At the LAK ΔSCF on r2SCAN geometries level, an O atom (neighbours Zn at 2.00 Å (which has 4 O), In at 2.10 Å (5 O), In at 2.16 Å (6 O), In at 2.53 Å (6 O)) in amorphous mixed oxide of indium, gallium and zinc in the atomic proportions 3:1:1 (no defects, quench #4) (remark: not checked against measurements; a learned potential made the glass) shows an O 1s binding energy relative to the average for oxygen in the defect-free film of -0.22 eV.